Computed values

When Mg₂SnPbPAs₃ in P1 is calculated with optB86b-vdW, the energy of mixing from Mg2Sn2PAs3 and Mg2Pb2PAs3 in the C2 structure is -0.124 meV/atom.